At the optB88-vdW//r2SCAN+rVV10 level, the reaction O-[C5H13O2Si]* + HfCl4 → O-HfCl3* + [C5H13O2Si]Cl at a full inhibitor layer of trimethoxy(propyl)silane (bound by Si(nPr)(OMe)3 + H* → SiC5H13O2* + CH4O; 1.8 per nm²) on TiN(111) capped by 1 ML O in the next-layer N positions, with one in three O bearing H (1.62 nm² of surface per supercell) (remark: not checked against measurements; from a constrained structure, not a true saddle) shows a TS energy relative to separated reactants of 3.44 eV and an energy barrier with respect to the adsorbed state of 4.20 eV.
At the rev-vdW-DF2 level, BBB* → B2* + B* on the Si-terminated NbSi$_{2}$(10$\bar{1}$2) surface (remark: not checked against measurements; the surface itself rearranges) shows an energy of reaction with all species adsorbed separately of -0.12 eV.
According to r2SCAN with HSE06 band edges, a B$_{i}$ center in aluminum arsenide (remark: a lower state may be missing) has a trap level E$_{t}$ − E$_{v}$ (+1/0) of 1.31 eV, a donor ionization energy (+1/0) of 0.78 eV, an acceptor ionization energy (0/-1) of 1.64 eV and a trap depth E$_{c}$ − E$_{t}$ (0/-1) of 0.45 eV.
According to rev-vdW-DF2, Hf in place of one Rh atom 4.3 Å below the Rh(111) surface (remark: this method missed its lab check on pure metals) has an energy to replace one rhodium atom with hafnium using the elemental solids as reservoirs of -2.42 eV.
At the dielectric-dependent r2SCAN hybrid on r2SCAN geometries level, Te-site Sb at a perfect (undissociated) screw dislocation in cubic cadmium telluride [F$\bar{4}$3m] (Burgers vector 1/2⟨110⟩, line along ⟨110⟩, core structure: shuffle set, in the middle of a six-membered ring, one defect per 18.5 Å of line) (remark: the same calculation in r2SCAN missed its lab check in Si; the core shifts or is rebuilt, so it depends on the defects' spacing) shows a defect–dislocation binding energy at midgap E$_{F}$, q = +1 at the core and q = -1 in the bulk, positive for attraction of 0.38 eV.
At the ωB97M-V//r2SCAN+rVV10 level, trisilylamine adsorbed on Si(100)-(2×1), with one OH and one H on each dimer, and every OH on the same side of the row (adsorbed without dissociation, 0.85/nm²) (remark: not checked against measurements) shows an energy of adsorption, negative when adsorption is favorable of -0.69 eV.
According to optB88-vdW on rev-vdW-DF2 geometries, an ordered monolayer of the phosphonic acid C12H24F3O3P (R-PO(OH)2 → RPO3H* + ½ H2, R = 12,12,12-trifluorododecyl) on clean Cu(111) single-crystal surface (remark: this kind of calculation missed its lab check) has a grafting density giving the lowest per-molecule energy (of 3.04, 3.64 and 4.55) of 4.55 molecules/nm².
At the ωB97M-V//ωB97X-D3(BJ) level, the gas-phase dissociative ionization e⁻ + Si(OMe)2(OiPr) → Si(OMe)2⁺ + OiPr + 2 e⁻ (remark: not checked against measurements) shows a thermodynamic energy threshold E$_{thr}$ at 0 K of 11.30 eV.